Computed values

Task: estimate the PBE+D3 result for BiS2 (bismuth disulfide) (C2/m) (ε_biax = +2% in the (001) plane).
Answer: strain energy 6.700 meV per atom and average in-plane normal stress (+ tensile, − compressive) 2.135 GPa

Task: estimate the WC result for delafossite copper aluminum dioxide (R-3m) (ε_biax = +1.6% in the (0001) plane, all other strains zero).
Answer: effective mass of electrons 0.63 mₑ

Task: estimate the optB88-vdW result for TiNbCN (R3m).
Answer: electronic DOS in a window of about ±0.2 eV centered on the Fermi energy 0.345 states/eV per atom and average band velocity magnitude at EF 6.256 10⁵ m/s

Q: What does PBE give for ordered Ge0.75Sn0.25 (P-4m2)?
A: The atomic volume is 26.9 Å³/atom.

Task: estimate the PBE result for ordered Ti0.5Zr0.5C (P4/mmm).
Answer: orientation-averaged ρλ product 26.52 10⁻¹⁶ Ω m², product of resistivity and electron mean free path in the ab plane 27.10 10⁻¹⁶ Ω m², ρλ along the c-axis 25.42 10⁻¹⁶ Ω m², ν (Hill average) 0.208, polycrystalline longitudinal sound velocity 8.817 km/s and speed of sound (shear waves, polycrystal) 5.353 km/s

Q: What does PET-OMat-S (machine-learned potential) give for MgLuIn3Ga3 (P-4m2)?
A: The K0 is 53 GPa.

Task: estimate the MACE-MPA-0 (machine-learned potential) result for Hf5SnN6 (C2/m) (ε_biax = -1.2% in the (010) plane).
Answer: atomic volume 12.0 Å³/atom

Task: estimate the PBE result for ScNbH2 (Pmmm) (under uniaxial strain of +2.4% in the [100] direction) (remark: without LO-TO splitting).
Answer: highest-frequency Γ mode without LO–TO splitting 1386 cm-1

Task: estimate the PBEsol result for GeSiCSn (Pmn21) (-1% uniaxial strain along [001]).
Answer: strain energy 0.733 meV per atom and axial stress under uniaxial loading (tensile positive) -1.203 GPa

Q: What does Stillinger-Weber (force field) give for Zn3S2Se (P3m1) (ε_biax = -1% in the (0001) plane)?
A: The atomic volume is 20.6 Å³/atom.

Task: estimate the PBE+U result for BaSrV2O6 (P63/mmc).
Answer: largest on-site spin moment 0.920 μ_B

Q: What does EAM (force field) give for Fe2CoPt3Ni2 (Pmm2) (+2.25% shear strain between [001] and [010])?
A: The strain energy is 1.677 meV per atom and the tangential stress is 1.957 GPa.

Q: What does PBE+U give for LiCrSiO4 (Pnma)?
A: The length of lattice vector a is 10.19 angstrom, the b is 5.773 angstrom and the length of lattice vector c is 4.769 angstrom.

Task: estimate the r2SCAN result for Na8Al3InPb4 (P-6m2).
Answer: electronic DOS in a window of about ±0.4 eV centered on the Fermi energy 0.441 states/eV per atom

Q: What does HSE06 give for WReSe2Te2 (P3m1)?
A: The largest on-site spin moment is 0.869 μ_B.

Task: estimate the PBE result for AlTaO4 (P-4m2) (at 4 GPa) (remark: doubtful).
Answer: harmonic mean of the directional hole effective masses 1.024 mₑ